Calculated properties

Formula & Symmetry & System & Functional & Theoretical smallest direct gap [eV] \\
\hline
K2MgZnAs2 & P-4m2 & - & DFT-LDA & 0.447 \\
Ba3GaO4F & I4/mcm & - & HSE & 5.783 \\
GaB2N2P & I-4m2 & on the lattice of AlB2N2P & PBE0 & 2.703 \\
FrCs3Br4 & Cmmm & -1.5% biaxial strain in the (010) plane & r2SCAN+D3(BJ)-ATM & 4.849 \\
Rb2KInBr4 & P2/m & +2% uniaxial strain along [001], other dimensions held & GLLB-SC & 5.430 \\
MgZn2In2Se6 & P1 & - & revPBE0 & 2.669 \\
B2CO & I-42d & at 2.5 GPa & HSE & 4.972 \\
At2Cl & C2 & on the lattice of At2Br & HISS & 1.521 \\